{"compound": "hafnium zirconium oxide HfZr3O8", "space_group": "P1, No. 1", "method": "r2SCAN meta-GGA", "remark": "signs depend on the cell's orientation", "41 component of the linear electro-optic tensor r [pm/V]": -0.13, "52 component of the linear electro-optic tensor r [pm/V]": -0.10, "31 component of the linear electro-optic tensor r [pm/V]": -0.09, "23 component of the linear electro-optic tensor r [pm/V]": -0.06, "42 component of the linear electro-optic tensor r [pm/V]": -0.03, "53 component of the linear electro-optic tensor r [pm/V]": 0.02}
{"compound": "MgZn3O4", "space_group": "Cm", "method": "r2SCAN meta-GGA", "remark": "signs depend on the cell's orientation", "51 component of the linear electro-optic tensor r [pm/V]": -2.19, "13 component of the linear electro-optic tensor r [pm/V]": -2.09, "11 component of the linear electro-optic tensor r [pm/V]": -1.44, "21 component of the linear electro-optic tensor r [pm/V]": 1.39, "33 component of the linear electro-optic tensor r [pm/V]": 1.36, "62 component of the linear electro-optic tensor r [pm/V]": 1.23}
{"compound": "BaAg2SiSe2S2", "space_group": "C2", "method": "r2SCAN and r2SCAN+rVV10", "remark": "signs depend on the cell's orientation", "22 component of the linear electro-optic tensor r [pm/V]": -0.97, "52 component of the linear electro-optic tensor r [pm/V]": 0.17}
{"compound": "yttrium aluminum oxide Y4Al4O11", "space_group": "Pm, No. 6", "method": "r2SCAN meta-GGA", "remark": "signs depend on the cell's orientation", "21 component of the linear electro-optic tensor r [pm/V]": 0.88, "62 component of the linear electro-optic tensor r [pm/V]": -0.86, "23 component of the linear electro-optic tensor r [pm/V]": -0.38, "42 component of the linear electro-optic tensor r [pm/V]": 0.26}